HSE06 (partly with r2SCAN force constants) + T-matrix and Boltzmann transport predicts that substitutional Pd on the C site in 3C-silicon carbide [F-43m] (+2 charge state, 1 × 10²⁰ defects per cm³, at 300 K within the relaxation time approximation, excluding scattering by free carriers) (remark: the same calculation in r2SCAN missed its lab check on dopants that give free carriers; the defect's scattering is probably a little low; may not be converged in the phonon mesh; from a small supercell, whose images affect the defect strongly) has a frequency below which phonons contribute 50% of κL of 4.9 THz and a phonon mean free path ℓ at which the normalised accumulated κ is 50% of 290 nm.